Simulation summary

Compound & Case & Method & Remark & Bader partial charge on the reacting W atom in the transition-state structure [e] & Bader partial charge on the reacting C atom in the transition-state structure [e] & Bader partial charge on the reacting H atom in the transition-state structure [e] \\
\hline
clean W(110) surface & reaction Mo(C6H6)2 → C12H11Mo* + H* (by C-H scission) at a full inhibitor layer of acetic acid (bound by AcOH → C2H3O2* + ½ H2; 7.4 per nm²), less one molecule per cell,, surface cell area 1.48 nm² & r2SCAN+rVV10 & a spectator ligand has slipped on or left its metal & 0.21 & -0.25 & -0.26 \\